First-principles data

[DFT (r2SCAN)] Mo3Al (space group Pm-3n, No. 223), niobium dopant on a molybdenum site (Nb_Mo): Bader charge of Nb = 0.52 e, magnetic moment of Nb = 0 μB, relaxation volume = 2.6 Å³, shortest Nb-Mo distance = 2.49 Å, shortest Nb-Al distance = 2.78 Å